Computed values

MgTiO3 [C2/m], (001) surface, 11.8 Å film; DFT (PBE); mean nearest-neighbour (NN) spacing: 1.913 Å; slab thickness between the outermost nuclei: 10.55 Å; shortest nearest-neighbor distance: 1.829 Å
IrCo (001) [C2/m, monoclinic], slab thickness = 12.9 Å; DFT (PBEsol); mean nearest-neighbour (NN) spacing: 2.496 Å; slab thickness between the outermost nuclei: 11.57 Å; shortest nearest-neighbor distance: 2.444 Å
TiNbN2 (001) [I41/amd, tetragonal], slab thickness = 4.3 Å; DFT (PBEsol); mean nearest-neighbour (NN) spacing: 2.117 Å; slab thickness between the outermost nuclei: 2.365 Å; shortest nearest-neighbor distance: 2.097 Å
Cu, (001) film, about 11 Å thick, with Pt for the outermost Cu; DFT (PBEsol); mean nearest-neighbour (NN) spacing: 2.528 Å; z_max − z_min of the atomic positions: 9.269 Å; separation between a replacement atom and the closest atom in the rest of the thin film: 2.648 Å
NbP (110) [I41md, tetragonal], slab thickness = 10.6 Å; DFT (PBE); mean nearest-neighbour (NN) spacing: 2.489 Å; slab thickness between the outermost nuclei: 9.563 Å; shortest nearest-neighbor distance: 2.388 Å
CoAsP (100) [P21, monoclinic], slab thickness = 15.6 Å; DFT (PBE); mean nearest-neighbour (NN) spacing: 2.259 Å; slab thickness between the outermost nuclei: 13.99 Å; shortest nearest-neighbor distance: 2.172 Å
ordered ZnSe0.8Te0.2 (100) [I-4m2, tetragonal], slab thickness = 8.1 Å; DFT (PBEsol); mean nearest-neighbour (NN) spacing: 2.416 Å; slab thickness between the outermost nuclei: 6.975 Å; shortest nearest-neighbor distance: 2.379 Å
ZnSnPAs (010) [Cc, monoclinic], slab thickness = 8.2 Å; DFT (PBE); mean nearest-neighbour (NN) spacing: 2.440 Å; slab thickness between the outermost nuclei: 6.654 Å; shortest nearest-neighbor distance: 2.346 Å
FeCoB [Fmmm], (110) surface, 7.1 Å film; DFT (PBEsol); mean nearest-neighbour (NN) spacing: 2.023 Å; slab thickness between the outermost nuclei: 6.340 Å; shortest nearest-neighbor distance: 1.934 Å
Ta2NbN3 (10-10) [P-62m, hexagonal], slab thickness = 18.0 Å; DFT (PBEsol); mean nearest-neighbour (NN) spacing: 2.055 Å; slab thickness between the outermost nuclei: 17.03 Å; shortest nearest-neighbor distance: 1.963 Å
ordered Mg0.8Zn0.2O (010) [Immm, orthorhombic], slab thickness = 8.4 Å; DFT (PBEsol); mean nearest-neighbour (NN) spacing: 2.097 Å; slab thickness between the outermost nuclei: 6.454 Å; shortest nearest-neighbor distance: 2.075 Å
Zr2OsCu (110) [P4/mmm, tetragonal], slab thickness = 9.2 Å; DFT (PBE); mean nearest-neighbour (NN) spacing: 2.740 Å; slab thickness between the outermost nuclei: 7.104 Å; shortest nearest-neighbor distance: 2.683 Å
CaCuP [P63/mmc], (11-20) surface, 6.0 Å film; DFT (PBEsol); mean nearest-neighbour (NN) spacing: 2.435 Å; slab thickness between the outermost nuclei: 4.175 Å; shortest nearest-neighbor distance: 2.217 Å
ZrCuSi2 (100) [P4/nmm, tetragonal], slab thickness = 7.3 Å; DFT (PBEsol); mean nearest-neighbour (NN) spacing: 2.445 Å; slab thickness between the outermost nuclei: 5.699 Å; shortest nearest-neighbor distance: 2.253 Å
beta-PbO [Pbcm, orthorhombic], sheet, 1L; PBE+D3(BJ); mean nearest-neighbour (NN) spacing: 2.246 Å; z_max − z_min of the atomic positions: 2.723 Å; unit-cell parameter a: 4.783 Å; unit-cell parameter b: 5.607 Å
HfPdSi, (001) film, roughly 11 Å in thickness, outermost Si sites occupied by Ta; DFT (PBEsol); mean nearest-neighbour (NN) spacing: 2.561 Å; z_max − z_min of the atomic positions: 10.15 Å; separation between a replacement atom and the closest atom in the rest of the thin film: 2.584 Å
ZB GaAs (110), slab thickness = 6.0 Å; DFT (PBEsol); mean nearest-neighbour (NN) spacing: 2.457 Å; slab thickness between the outermost nuclei: 4.502 Å; shortest nearest-neighbor distance: 2.444 Å
ordered Hf0.5Zr0.5O2 (010) [P21/m, monoclinic], slab thickness = 5.4 Å; DFT (PBE); mean nearest-neighbour (NN) spacing: 2.035 Å; slab thickness between the outermost nuclei: 4.867 Å; shortest nearest-neighbor distance: 1.996 Å
ordered Cd0.6Zn0.4S (010) [Cm, monoclinic], slab thickness = 5.9 Å; DFT (PBEsol); mean nearest-neighbour (NN) spacing: 2.358 Å; slab thickness between the outermost nuclei: 4.435 Å; shortest nearest-neighbor distance: 2.247 Å
ordered W0.5Mo0.5Si2, (010) film, ~8 Å thick ({001} of the parent tetragonal lattice), outermost Si replaced by Ge; DFT (PBE); mean nearest-neighbour (NN) spacing: 2.624 Å; z_max − z_min of the atomic positions: 6.764 Å; separation between a replacement atom and the closest atom in the rest of the thin film: 2.704 Å
3R-CuInO2 (11-20), slab thickness = 10.1 Å; DFT (PBE); mean nearest-neighbour (NN) spacing: 1.925 Å; slab thickness between the outermost nuclei: 8.424 Å; shortest nearest-neighbor distance: 1.832 Å
AgBi2S3Br [P21/m], (010) surface, 6.0 Å film; DFT (PBEsol); mean nearest-neighbour (NN) spacing: 2.546 Å; slab thickness between the outermost nuclei: 7.245 Å; shortest nearest-neighbor distance: 2.355 Å
1T-TaS2 [P-3m1, trigonal], sheet, 1L; PBE+D3(BJ); mean nearest-neighbour (NN) spacing: 2.471 Å; z_max − z_min of the atomic positions: 3.083 Å; unit-cell parameter a: 3.345 Å
Ta2TiC3 (001) [Immm, orthorhombic], slab thickness = 9.4 Å; DFT (PBE); mean nearest-neighbour (NN) spacing: 2.164 Å; slab thickness between the outermost nuclei: 7.853 Å; shortest nearest-neighbor distance: 2.102 Å